Formula	Space group	Theory	Centre of the most intense infrared absorption band [cm^-1]	Maximum IR mode intensity [km/mol]	Total IR intensity [km/mol]	Highest polar LO phonon frequency [cm^-1]
Bi6TiV2O16	C2	DFT (r2SCAN)	298	2789	32473	939
CsH2F3	P2_12_12_1	DFT (r2SCAN)	2262	2117	7651	2725
tungsten difluoride dioxide	Cmcm	r2SCAN+rVV10 and r2SCAN	744	2270	4903	1005
selenium disulfide	C2	r2SCAN+rVV10 and r2SCAN	314	15.3	27.4	461
K3Mo2O7Br	P6_3/mmc	DFT (r2SCAN)	892	2499	5639	974
Bi4MgO8	P-1	DFT (r2SCAN)	387	1535	13584	600
SrAu2GeSe2S2	C2	r2SCAN+rVV10 and r2SCAN	361	301	1261	376
Ag3CrO4F	P-43m	DFT (r2SCAN)	865	3916	4710	919
AgCr(SO4)2	C2/m	r2SCAN+U and HSE06	972	3274	9866	1285
cubic perovskite barium zirconium sulfide	-	r2SCAN+rVV10 and r2SCAN	337	3339	7031	435
iodosyl sulfate	C2/c	r2SCAN+rVV10 and r2SCAN	1023	2311	11978	1148
VRuAs	F-43m	DFT (r2SCAN)	259	2979	3491	337
SrGa2Si2O8 feldspar	-	DFT (r2SCAN)	901	1500	8050	1101
In2TeS4	I4/m	r2SCAN+rVV10 and r2SCAN	152	1820	3196	323
zinc chloride	Pna2_1	r2SCAN+rVV10 and r2SCAN	268	92.3	377	329
CrVO4-type thallium(III) phosphate	-	DFT (r2SCAN)	910	1601	5113	1139
MgNiO3	R-3	r2SCAN+U	640	815	2591	709
C3H8CaNO7P	P21	r2SCAN+rVV10 and r2SCAN	2867	2011	13425	3522
barium nickel pyrophosphate	P-1	r2SCAN+U and HSE06	1066	1312	6879	1259
Mn(H2SO4)2(HSO4)2	P2_1/c	r2SCAN+U+rVV10 and HSE06	2892	10051	33347	3166
FeAlO3	R-3	r2SCAN+U and HSE06	498	1943	4711	782
Sr3Cu2Sc2O5S2	I4/mmm	DFT (r2SCAN)	545	2937	11257	805
Fe2Pd(P2O7)2	P2_1/c	r2SCAN+U and HSE06	1134	3789	21516	1311
Ag2CdSiTe3S	Cm	r2SCAN+rVV10 and r2SCAN	462	605	1734	481